DFT results

1. rhombohedral TiCu₃Ni₂ in R3m: SevenNet-l3i5 (machine-learned potential) shear modulus (Hill average) 61.15 GPa, Young's modulus (Hill average) 165.9 GPa, highest zone-centre vibration of the computed cell 420.9 cm⁻¹, energy of mixing from TiCu5 and TiNi5 in the F-43m structure 2.083 meV/atom, Poisson's ratio (Hill average) 0.357, longitudinal speed of sound in a polycrystal 5.876 km/s
2. orthorhombic Ta₃HfO₈ in Pmmm: SevenNet-0 (machine-learned potential) shear modulus (Hill average) 63.47 GPa, Young's modulus (Hill average) 173.2 GPa, highest zone-centre vibration of the computed cell 593.1 cm⁻¹, Poisson's ratio (Hill average) 0.365, longitudinal speed of sound in a polycrystal 5.570 km/s, transverse speed of sound in a polycrystal 2.571 km/s
3. orthorhombic HfZr₃NbN₅ in Imm2: SevenNet-l3i5 (machine-learned potential) shear modulus (Hill average) 111.4 GPa, Young's modulus (Hill average) 293.0 GPa, Poisson's ratio (Hill average) 0.315, longitudinal speed of sound in a polycrystal 6.933 km/s, transverse speed of sound in a polycrystal 3.602 km/s, elastic Debye temperature 525.7 K
4. MoTlOI4 in C2: rVV10 (remark: not the ground state) shear modulus (Hill average) 10.85 GPa, Young's modulus (Hill average) 27.32 GPa, largest spin moment on one atom 0.455 μB, Poisson's ratio (Hill average) 0.259
5. trigonal Fe₉AlGa₂ in P3̄m1: SevenNet-l3i5 (machine-learned potential) shear modulus (Hill average) 57.63 GPa, Young's modulus (Hill average) 156.7 GPa, highest zone-centre vibration of the computed cell 321.1 cm⁻¹, energy of mixing from Fe3Ga and Fe3Al in the Pm-3m structure -3.540 meV/atom, Poisson's ratio (Hill average) 0.359, longitudinal speed of sound in a polycrystal 5.879 km/s
6. AsS in C2/m: r2SCAN+D3(BJ) (remark: doubtful: it relaxed to a cell whose proportions differ from the given one's by over 8%) shear modulus (Hill average) 14.05 GPa, Young's modulus (Hill average) 34.70 GPa, Poisson's ratio (Hill average) 0.235
7. tetragonal Pb₂Sn₂SSe₃ in P4mm: PBEsol shear modulus (Hill average) 29.72 GPa, Young's modulus (Hill average) 74.70 GPa, elastic constant C11 96.73 GPa, elastic constant C12 59.47 GPa, elastic constant C13 8.25 GPa, elastic constant C33 117.6 GPa
8. tetragonal LaRhNP in P4/nmm: PET-MAD-S 1.6 (machine-learned potential) shear modulus (Hill average) 75.97 GPa, Young's modulus (Hill average) 194.3 GPa, elastic constant C11 218.3 GPa, elastic constant C12 94.39 GPa, elastic constant C13 101.6 GPa, elastic constant C33 303.1 GPa
9. orthorhombic BaBF₅ in Pmn2₁: PET-MAD-S 1.6 (machine-learned potential) shear modulus (Hill average) 21.99 GPa, Young's modulus (Hill average) 57.35 GPa, Poisson's ratio (Hill average) 0.304, longitudinal speed of sound in a polycrystal 4.282 km/s, transverse speed of sound in a polycrystal 2.273 km/s, elastic Debye temperature 317.2 K
10. Pt2Pd3Cu in P4/mmm: EAM (force field) shear modulus (Hill average) 59.87 GPa, Young's modulus (Hill average) 163.3 GPa, elastic constant C11 301.6 GPa, elastic constant C12 138.9 GPa, elastic constant C13 174.2 GPa, elastic constant C33 228.5 GPa
11. rhombohedral TaW₂B₆ in R3̄m: MACE-MPA-0 (machine-learned potential) shear modulus (Hill average) 155.2 GPa, Young's modulus (Hill average) 377.2 GPa, highest zone-centre vibration of the computed cell 868.9 cm⁻¹, energy of mixing from TaB2 and WB2 in the P6/mmm structure -11.10 meV/atom, Poisson's ratio (Hill average) 0.215, longitudinal speed of sound in a polycrystal 5.796 km/s
12. MnCoPt4Ni8 in P-1: MACE-MPA-0 (machine-learned potential) shear modulus (Hill average) 82.81 GPa, Young's modulus (Hill average) 219.6 GPa, highest zone-centre vibration of the computed cell 241.4 cm⁻¹, energy of mixing from CoPt2Ni4 and MnPt2Ni4 in the C2/m structure -3.699 meV/atom, Poisson's ratio (Hill average) 0.326, longitudinal speed of sound in a polycrystal 5.012 km/s
13. trigonal Ag₅Cu in P3̄m1: EAM (force field) shear modulus (Hill average) 33.02 GPa, Young's modulus (Hill average) 90.00 GPa, elastic constant C11 168.3 GPa, elastic constant C12 87.35 GPa, elastic constant C13 75.34 GPa, elastic constant C33 172.2 GPa
14. rhombohedral ordered WS₁.₅Se₀.₅ in R3m: r2SCAN+D3(BJ) shear modulus (Hill average) 41.66 GPa, Young's modulus (Hill average) 101.4 GPa, elastic constant C11 244.1 GPa, elastic constant C12 55.04 GPa, elastic constant C13 12.95 GPa, elastic constant C33 50.07 GPa
15. orthorhombic Hf₅TiCuTe₂ in Amm2: PET-OMAD-S (machine-learned potential) shear modulus (Hill average) 55.74 GPa, Young's modulus (Hill average) 145.2 GPa, highest zone-centre vibration of the computed cell 235.2 cm⁻¹, energy of mixing from Hf6CuTe2 and Ti6CuTe2 in the P-62m structure 21.95 meV/atom, Poisson's ratio (Hill average) 0.302, longitudinal speed of sound in a polycrystal 4.093 km/s
16. BaPdO3 in P63mc: BLYP shear modulus (Hill average) 24.54 GPa, Young's modulus (Hill average) 65.30 GPa, elastic constant C11 108.6 GPa, elastic constant C12 39.95 GPa, elastic constant C13 27.30 GPa, elastic constant C33 179.8 GPa
17. orthorhombic BaMgAg in Pnma: MACE-MPA-0 (machine-learned potential) shear modulus (Hill average) 9.53 GPa, Young's modulus (Hill average) 24.54 GPa, Poisson's ratio (Hill average) 0.287, longitudinal speed of sound in a polycrystal 2.574 km/s, transverse speed of sound in a polycrystal 1.407 km/s, elastic Debye temperature 148.7 K
18. rhombohedral Sc₂AsPO₆ in R3m: SOGGA11 shear modulus (Hill average) 16.77 GPa, Young's modulus (Hill average) 46.51 GPa, elastic constant C11 143.8 GPa, elastic constant C12 76.53 GPa, elastic constant C13 41.25 GPa, elastic constant C33 70.66 GPa
19. monoclinic AgAuCu₂F₁₂ in C2: SevenNet-l3i5 (machine-learned potential) shear modulus (Hill average) 18.45 GPa, Young's modulus (Hill average) 48.78 GPa, highest zone-centre vibration of the computed cell 482.9 cm⁻¹, energy of mixing from AgCuF6 and AuCuF6 in the P312 structure -9.860 meV/atom, Poisson's ratio (Hill average) 0.322, longitudinal speed of sound in a polycrystal 3.645 km/s
20. tetragonal VMoTaO₆ in P4̄2₁m: MACE-MPA-0 (machine-learned potential) (remark: doubtful: it relaxed to a cell whose proportions differ from the given one's by over 8%) shear modulus (Hill average) 77.53 GPa, Young's modulus (Hill average) 205.1 GPa, elastic constant C11 245.4 GPa, elastic constant C12 168.8 GPa, elastic constant C13 144.4 GPa, elastic constant C33 334.1 GPa
21. tetragonal Ca₄Cu₈SiGeAs₆ in I4̄2m: MACE-MPA-0 (machine-learned potential) shear modulus (Hill average) 25.47 GPa, Young's modulus (Hill average) 68.83 GPa, highest zone-centre vibration of the computed cell 252.1 cm⁻¹, energy of mixing from Ca2Cu4GeAs3 and Ca2Cu4SiAs3 in the P-4m2 structure -1.206 meV/atom, Poisson's ratio (Hill average) 0.351, longitudinal speed of sound in a polycrystal 4.420 km/s
22. orthorhombic MoW₃Cr₂Pd₂N₂ in Fmmm: MACE-MPA-0 (machine-learned potential) shear modulus (Hill average) 99.70 GPa, Young's modulus (Hill average) 267.4 GPa, highest zone-centre vibration of the computed cell 718.8 cm⁻¹, energy of mixing from Mo2CrPdN and W2CrPdN in the P4/mmm structure -0.354 meV/atom, Poisson's ratio (Hill average) 0.341, longitudinal speed of sound in a polycrystal 5.737 km/s
23. rhombohedral ZrTiPt₂Si₂ in R3m: PET-MAD-S 1.6 (machine-learned potential) shear modulus (Hill average) 66.22 GPa, Young's modulus (Hill average) 176.0 GPa, elastic constant C11 269.8 GPa, elastic constant C12 127.1 GPa, elastic constant C13 119.7 GPa, elastic constant C33 268.4 GPa
24. trigonal KCdSbCl₆ in P312: PBEsol shear modulus (Hill average) 5.53 GPa, Young's modulus (Hill average) 14.73 GPa, elastic constant C11 30.47 GPa, elastic constant C12 18.00 GPa, elastic constant C13 10.32 GPa